HSE06 gives Sr$_{3}$BaO$_{4}$ (P6$_{3}$/mmc, #194) (remark: doubtful: it includes the strain energy of another functional's geometry) a ΔH$_{mix}$ relative to BaO (P63/mmc) and SrO (P63/mmc) of 31.36 meV/atom.

PET-OMAD-S (machine-learned potential) predicts that SrBaO$_{2}$ (Pmma, #51) has a ΔH$_{mix}$ relative to BaO (P63/mmc) and SrO (P63/mmc) of 44.92 meV/atom.